formula & system & theory & remark & initial-state Zn 2p binding-energy shift caused by the defect (one atom 3.7 Å from the defect's centre) [eV] & initial-state Hf 4f binding-energy shift caused by the defect (one atom 3.8 Å from the defect's centre) [eV] & initial-state Zn 2p binding-energy shift caused by the defect (one atom 3.9 Å from the defect's centre) [eV] & initial-state O 1s binding-energy shift caused by the defect (one atom 4.0 Å from the defect's centre) [eV] & initial-state Hf 4f binding-energy shift caused by the defect (one atom 4.1 Å from the defect's centre) [eV] & initial-state O 1s binding-energy shift caused by the defect (one atom 4.9 Å from the defect's centre) [eV] \\
\hline
bilayer of a-HfO$_2$ on top of a-In$_3$GaZn$_2$O$_8$ & O vacancy with added 2 H (charge +4; at the interface; nearest its centre are O at 1.6 Å, In at 1.7 Å and O at 2.3 Å) in a stack & PBEsol on HSE06 geometries & atoms' shifts narrowly missed their lab check; one small model of the interface; includes a wider rearrangement of the stack; the passivant doesn't stay bonded at the defect & 1.10 & 0.84 & 0.54 & 0.55 & 0.80 & 0.18 \\